DFT results

Crystal  Space group  Case  Method  Remark  Result
dysprosium cobalt aluminum sulfide (Dy₃CoAlS₇)  P6₃, hexagonal  (10-10)-oriented surface, terminated by half a plane of Co, with S, S, S, Dy, Dy, S, AlS, Dy, S, S, S, S, Dy, AlS, S, Dy, Dy, S, S, S and 2 Co beneath  DFT-r2SCAN  4f levels left out  calculated gap at face 0.33 eV
Pr9Ga4  I4/m  (100) surface, ending in Pr over Pr and PrGa  DFT-r2SCAN  -  work function 3.00 eV